Computed values

| Crystal | Symmetry | System | Functional | Voronoi atomic spin population ρ [electrons] |
|---|---|---|---|---|
| diamond cubic Si | Fd-3m | Zn on Si's site next to interstitial Fe, charge 0, spin 2, about Cs symmetry, nucleus: Si with 3 Si at 2.35 to 2.39 Å, 1 Zn at 2.47 Å and 1 Fe at 2.56 Å, 2.56 Å from the atom with the most spin, mean of 2 alike | r2SCAN on HSE06 geometries | 0.127 |